Simulation summary

Task: estimate the SevenNet-l3i5 (machine-learned potential) result for Ba4Zn3AgPb4 (space group Imm2).
Answer: S-wave velocity of the polycrystalline material 1.338 km s⁻¹ and Debye temperature derived from elastic moduli 137.3 K

Q: What does r2SCAN meta-GGA give for a neutral Mg vacancy in MgTi2C (space group P63/mmc) (32-atom cell)?
A: The mean outward NN displacement Δr around the defect is 0.013 Å and the maximum displacement of a host atom from its unrelaxed position is 0.034 Å.

Task: estimate the SevenNet-0 (machine-learned potential) result for Fe3CoSn4 (space group Im-3m) (remark: not the ground state).
Answer: B_0 153 GPa

Q: What does r2SCAN meta-GGA give for Bi substituting for Sb (next to 2 Mo, 3 Sb and 1 V) in VMoSb4 (space group Cm) (1 in 24)?
A: The electronic DOS in a window of about ±0.4 eV centered on the Fermi energy is 0.491 states/eV per atom.

Q: What does HSEsol give for neutral antisite Ge on the Ni sublattice (GeNi) (12-fold site) in BaNi3Ge2 (space group P6_3/mmc) (cell size N_atoms = 36)?
A: The electronic DOS in a window of about ±0.4 eV centered on the Fermi energy is 0.455 states/eV per atom.

Q: What does r2SCAN+D3(BJ) give for AlPS4 (space group C2/m)?
A: The unit-cell parameter a is 10.88 Å, the b-axis lattice constant is 7.290 Å and the lattice parameter c is 6.130 Å.

Q: What does HISS give for the (110) surface of HfTaW2Si2 (space group Fmm2) (6.5 Å film)?
A: The electronic DOS in a window of about ±0.2 eV centered on the Fermi energy is 0.387 states/eV per atom.

Q: What does r2SCAN meta-GGA give for the (101) MgZr surface (space group P4/nmm) (8.7 Å slab)?
A: The specific surface energy is 1.36 J m-2.

Task: estimate the PBEsol+DMFT result for FeAsO4 (space group Pmn21) (remark: not the ground state).
Answer: largest persistent d-electron local moment in the paramagnet 4.723 Bohr magnetons and largest instantaneous d-shell magnetic moment 4.749 Bohr magnetons

Task: estimate the HSE06 hybrid DFT result for Zr substituting for Bi (site 2 of 2) in Bi4V2O11 (space group P-1) (1 in 8).
Answer: computed widest gap in the density of states around E_F 2.287 eV, computed electronic gap between occupied and empty levels 2.287 eV, M_tot per cell 1 Bohr magnetons and maximum local spin moment 0.748 Bohr magnetons

Task: estimate the BEEF-vdW result for the (001) surface of Ni6AuZn5 (space group P2/m) (6.2 Å film) (remark: doubtful: the cell's symmetry or starting geometry may have kept it from a lower structure).
Answer: E_vac − E_F 4.96 eV

Task: estimate the WC result for the (101) rutile vanadium(IV) oxide surface (space group P4_2/mnm) (9.5 Å slab).
Answer: electronic DOS in a window of about ±0.2 eV centered on the Fermi energy 0.330 states/eV per atom, spin polarization around the Fermi energy 93.49 % and maximum local spin moment 1.441 Bohr magnetons